With time-dependent r2SCAN, we obtain for FeIr [Pm3̄m] a main EELS peak energy (TDDFT) of 29.7 eV.
Calculations on Ru₂Si₂Zr [I4/mmm] with PBEsol with the coupling to phonons yield a γ of 6.16 mJ/(mol K²).
Calculations on LiRuAl2 [Fm-3m] with r2SCAN, from the optical spectrum yield a Drude plasma frequency of 6.59 eV.
Calculations on AlAuMg [F4̄3m] with r²SCAN yield a mean atomic volume of 20 A^3/atom.
With a model fitted to full electron-phonon transport (PBEsol, on bands fitted to HSE06's), we obtain for Hg5As2I4 [I-4] (carriers: electrons) a peak directionally averaged thermoelectric power factor for electrons, predicted by a model fit to full matrix elements of 4.8 μW/(cm K²).
With r2SCAN+rVV10, we obtain for Cs2MgI4 [I4/mmm] a pressure derivative of the average refractive index (dn/dP) of 38.11 10⁻³ per GPa, a maximum acousto-optic figure of merit M_2 for longitudinal waves of 45 10⁻¹⁵ s³/kg and a max. Brillouin FOM (n⁷p²/ρv) of 437.4 10⁻⁹ m² s/kg.
With r2SCAN+rVV10, we obtain for Pb2InSe2I [P3m1] a calculated density of 6.98 g/cm3, a ΔE vs. competing phases of 41 meV/atom and an E_coh of 3.20 eV atom⁻¹.
Calculations on C₇Mo₂Nb₆ [P4₃32] with r²SCAN yield a solar absorptivity of a planar surface of 35 %, a plasmonic quality factor −ε_1/ε_2 at 633 nm of 0.34, a reflectance at 633 nm of 61 %, a light transmittance τ_v of a layer of thickness 10 nm under daylight illumination of 24 %, a ΔR between polarizations at 633 nm of 0 points and a plasma frequency anisotropy ω_p,mid/ω_p,max along the principal axes of 1.
Calculations on Ba₂FN [P3̄m1] with r²SCAN yield a calculated density of 5.74 g/cm3, a ΔE vs. competing phases of -8 meV/atom and an E_coh of 4.39 eV atom⁻¹.
Calculations on ordered Hf₀.₅Ti₀.₅SeS₂ [Pm] with r2SCAN+D4 (remark: or more) yield a highest hole effective mass in any crystal direction of 50 m0.
Calculations on LiPdAl2 [Fm-3m] with r²SCAN yield a phonon-limited resistivity at room temperature along the most conductive direction (r2SCAN) of 5.79 uOhm cm, a resistivity anisotropy ρ_max/ρ_min (r2SCAN) of 1, a phonon-limited resistivity at 77 K from the Ziman formula (r2SCAN) of 0.69 uOhm cm, a temperature coefficient of the phonon-limited resistivity at room temperature in r2SCAN of 0.39 % per K, an electron momentum relaxation time at room temperature (Drude model) of 16.0 fs and an intraband plasma energy at the r2SCAN level of 7.27 eV.
With G0W0 with spin-orbit coupling, we obtain for Rb2GeF6 [P63mc] a computed electronic band gap of 11.5 eV.